First-principles data

formula & space group & case & functional & result \\
\hline
ordered W$_{0.5}$Mo$_{0.5}$S$_{1.25}$Se$_{0.75}$ & P3m1, #156 & +1.2% biaxial strain in the (0001) plane & rVV10 & cell volume per atom 19.9 Å³ per atom \\
KLiTe & P4/nmm & +1% biaxial strain in the (001) plane & HSE03 & calculated lowest direct band-gap energy E$_{dir}$ 2.993 eV \\